Formula, Symmetry, Case, Theory, Remark, Isotropic ²⁰⁷Pb hyperfine coupling a [MHz], Axial ²⁰⁷Pb hyperfine coupling b (A∥ = a + 2b) [MHz]
monoclinic ZrO2, P21/c, "Pb on Zr's site, charge -1, spin 1/2, about C1 symmetry, nucleus: Pb with 7 O at 2.17 to 2.48 Å, part of the defect and with the most spin", r2SCAN on HSE06 geometries, this charge is never the stable one; the isotropic part lacks core polarization, 41362, 21.8